Calculated properties

LaPtP (space group P6_3/mmc)
functional: r2SCAN
relative energy of the half-Heusler form: 466 meV per atom